optB88-vdW predicts that Sc2TiZn6 (P6/mmm) has a density of states within about 0.2 eV of the Fermi energy of 0.719 states/eV per atom, a spin polarization ratio near the Fermi energy of -11.17 % and a largest on-site spin moment of 0.598 μB.